Pt/Ru(0001) under −1.5% strain at 400 °C and 1000 Pa was studied in RPBE (remark: counted from water less hydrogen), where its O adsorbate energy equals 2.37 eV.
Within RPBE, Os(0001) at +2% strain, 25 °C, 10000 Pa (remark: counted from water less hydrogen) is found to have an O adsorbate energy of -0.20 eV.